compound	symmetry	system	method	remark	result
the gas-phase dissociative ionization e⁻ + LaHEt2 → LaHEt + C2H5⁺ + 2 e⁻	-	-	PBE0-D3(BJ)//ωB97X-D3(BJ)	not checked against measurements	thermochemical threshold at 0 K 10.76 eV
polar orthorhombic (Pca21) ZrO2 with Sm on 12.5% of the cation sites and compensating vacancies on 3.12% of the O sites	-	stress-free, one quasi-random Zr28Sm4O62 cell	DFT (PBEsol)	not checked against measurements; a more distorted form of the stress-free polar phase is lower	lattice parameter a 5.284 angstrom; lattice parameter b 5.104 angstrom; c 5.163 angstrom
N in place of O at the 180° domain wall on (010) in polar orthorhombic (Pca21) Hf0.5Zr0.5O2	-	with the tetragonal pattern reversed and the polar layers in register, which is locally Pbca, cations ordered in planes that alternate along c, at +1% biaxial strain across the polar axis, charge -1, defect at (0.25, 0.25, 0.25) of the non-polar parent's cell, 4-fold O site, one defect per 53 Å² of wall, wall moving with oxygen crossing the cation plane	PBEsol on r2SCAN+rVV10 geometries	not checked against measurements; uncorrected for its images' field, which can attract the wall	E$_b$ (wall step through the defect, easier direction) 0.777 eV; activation energy of the single wall step that crosses the defect, taken in the harder direction 0.787 eV; E$_a$ for domain-wall motion past the defect (overall, easy direction) 0.833 eV; ΔE$_{barrier}$ for the DW to pass the defect, overall, harder direction 0.855 eV
Si dangling bond (backed by two O and one Si) with P in place of the Si near the interface of SiO2 on Si0.75Ge0.25(110) strained to Si	-	1.4 Å into the a-SiO$_2$ from interface 1	HSE06 hybrid DFT	one site in one model; shallow levels aren't counted	sole stable charge state within the Si$_{0.75}$Ge$_{0.25}$ band gap 0.00 e
baddeleyite-type HfO$_2$	-	N substituting for O (N$_\text{O}$), on O bonded to 3 Hf at 2.08 Å on average, magnetization 1 μB per cell at charge 0 and 0 μB per cell at charge -1, not the lowest-energy form at charge -1	r2SCAN meta-GGA	one charge is never the lowest (negative U); the host also self-traps holes; from an extrapolated curve; such barriers missed their lab check, and real ones can be far lower	classical hole capture barrier at charge -1 from the configuration coordinate diagram 0.04 eV
TiN	Fm$\bar{3}$m, no. 225	random distribution of Al on the Ti sublattice, c = 5.8/100 per lattice site, or 12% relative to Ti sites only	r2SCAN on PBEsol geometries	-	approximate Ti share of the projected DOS at the Fermi level 89 %; approximate N share of the projected DOS at the Fermi level 11 %; approximate Al share of the projected DOS at the Fermi level 0.0 %
w-GaN:B with B at 12.5% of cation sites	-	cell relaxed to zero stress, single Ga$_{42}$B$_6$N$_{48}$ SQS, lowest-energy polarization inversion path found with no imposed uniformity, 48 f.u.	r2SCAN meta-GGA	not checked against measurements	polarization switching barrier 105.9 meV per formula unit
the gas-phase ion-pair formation e⁻ + AlH(NMe2)2 → Al(NMe2)2⁺ + H⁻ + e⁻	-	-	CCSD(T)//ωB97X-D3(BJ)	not checked against measurements	thermochemical threshold at 0 K 9.26 eV